Crystal & Symmetry & Theory & ΔH_f [eV/atom] & measured \\
\hline
beta-B2O3 & Cmc21 & HSEsol & -2.57 & B2O3 (hexagonal, P3121): formation enthalpy = -1272.8 kJ/mol (298 K) \\